We ran rSCAN on BaSrTi2O6 (No. 225) and found that its electron band mass is 0.62 m0.
When Ga2ScBN4 (Pm) is calculated with vdW-DF, the electron band mass is 0.29 m0.
When Mg3CdZn2O6 (No. 8) (+3% [010] uniaxial strain) is calculated with DFT (LDA), the electron band mass is 0.23 m0.
When xanthoconite Ag3AsS3 is calculated with PBE+D3, the electron band mass is 0.97 m0.
We ran AM05 on Pb7S4Se3 (No. 160) (remark: doubtful: the gap is so narrow that the bands may be inverted) and found that its electron band mass is 0.12 m0.
We ran DFT (LDA) on beta-SiBr4 (P = 1.5 GPa) and found that its electron band mass is 0.50 m0.
We ran DFT-r2SCAN on LaTaO4 (No. 115) (at the lattice parameters of YTaO4) and found that its electron band mass is 0.77 m0.
When GeHfO2S (No. 123) is calculated with DFT-PBE, the electron band mass is 0.16 m0.
We ran DFT-PBEsol on Li8PbO6 (No. 148) (ε_biax = -3% in the (11-20) plane, all other strains zero) and found that its electron band mass is 0.74 m0.
When LaLuAl2O6 (No. 121) is calculated with DFT-PBE, the electron band mass is 0.75 m0.
We ran rev-vdW-DF2 on In2Te5 (No. 87) (remark: doubtful) and found that its electron band mass is 0.34 m0.
When LuTlSSe (No. 160) is calculated with revPBE, the electron band mass is 0.97 m0.
We ran DFT (LDA) on cubic ThO2 (biaxially strained by +2% in the (001) plane) (remark: doubtful) and found that its electron band mass is 1.48 m0.
We ran r2SCAN+rVV10 on Ge2Bi2STe4 (No. 160) and found that its electron band mass is 0.23 m0.
When K2SnGeCl6 (No. 6) is calculated with DFT (LDA), the electron band mass is 0.83 m0.
When ordered Cd0.75Zn0.25Se (No. 156) (+4.5% [11-20] uniaxial strain) is calculated with SCAN, the electron band mass is 0.10 m0.
We ran rev-vdW-DF2 on MgSnO2 (Pm) and found that its electron band mass is 0.42 m0.
We ran GLLB-SC on CuTaS3 (Pnma) (-0.75% uniaxial strain along [001]) and found that its electron band mass is 0.93 m0.
When α-Zn3P2 (No. 137) (+1.6% [100] uniaxial strain) is calculated with DFT-PBE (remark: doubtful: the gap is so narrow that the bands may be inverted), the electron band mass is 0.15 m0.
We ran DFT-PBEsol on TlInZr2O6 (No. 38) and found that its electron band mass is 0.35 m0.
We ran DFT-r2SCAN on Mg2HfZrO6 (No. 123) and found that its electron band mass is 0.30 m0.
When Mg2ZnHgSTe3 (No. 25) (biaxially strained by +1% in the (001) plane) is calculated with DFT-PBEsol, the electron band mass is 0.11 m0.
When TlInClBr (P4mm) is calculated with DFT-PBE (remark: doubtful), the electron band mass is 0.26 m0.
When Sc3GaO6 (R3) is calculated with DFT-PBEsol, the electron band mass is 1.74 m0.